Simulation summary

r²SCAN run on MnZn₃ (space group Pm-3m) (remark: not the ground state) finished: density of electronic states g(E) within roughly 0.2 eV on either side of the Fermi level = 0.477 states/eV per atom, ⟨vF⟩ = 6.816 10⁵ m/s, near-EF spin polarization = -44.34 %, largest local spin magnetic moment μ_spin = 3.596 μB [experimental value: MnZn3 (α): ordered moment 2.5 μB (for Mn, neutron diffraction)]
GFN1-xTB (tight binding) run on SiGe (space group P3m1), +0.75% uniaxial strain parallel to [0001] (remark: doubtful: the gap is so narrow that the bands may be crossed or inverted) finished: computed band gap = 0.14 eV [experimental value: Si0.5Ge0.5 (alloy, amorphous): optical gap 1.43 eV (film, hydrogenated a-Si,Ge:H, about 50 at.% Ge, magnetron sputtered, Tauc plot)]
rVV10 run on GeBiSbTe4 (space group R-3m), -1% uniaxial strain along [1-100] finished: average transverse strain = 0.258 %
GGA-PBE run on Ni₅CuSb₂ (space group Amm2) finished: density of electronic states g(E) within roughly 0.2 eV on either side of the Fermi level = 0.810 states/eV per atom
HSE06@PBE run on Cd₅ZnS₅Se (space group P2) finished: computed band gap = 1.95 eV
GGA-PBEsol run on TiSSe (space group Cm) finished: atomic volume = 19.8 Å3/atom
GGA-PBEsol run on MgZnSc₄Se₈ (space group F-43m) finished: CBM effective mass = 0.25 m₀
r²SCAN run on body-centered cubic Ag (remark: doubtful: it includes the strain energy of another functional's geometry) finished: ΔE vs. FCC = 25.26 meV atom⁻¹
GGA-PBE run on Na2InSn (space group P63/mmc) finished: lowest zone-centre optic mode frequency (negative when imaginary) = -45.16 cm⁻¹
GW (G0W0 from PBE) run on Zr3HfO8 (space group P-4m2) finished: computed minimum vertical band gap = 5.716 eV
PET-OMat-S (machine-learned potential) run on CrTiNbN₃ (space group P-3m1), +1.2% uniaxial strain parallel to [0001] finished: atomic volume = 9.8 Å3/atom
GGA-PBEsol run on RuGe2 (space group Fm-3m) (remark: without LO-TO splitting) finished: highest optical phonon frequency at Γ = 167 cm⁻¹